Calculated properties

We ran DFT (PBEsol) on In2AlAs2Sb in No. 156 and found that its calculated energy gap between occupied and unoccupied states is 0.000 eV.
We ran PBE+D3(BJ) on an antimony dopant on a selenium site (Sb_{Se}) (site 1 of 3) in In3GaTeSe3 in No. 156 (substituted fraction x = 1/12) (remark: doubtful: the moment doesn't fit the electron count, so bands are partly filled on this k-mesh) and found that its calculated energy gap between occupied and unoccupied states is 0.000 eV.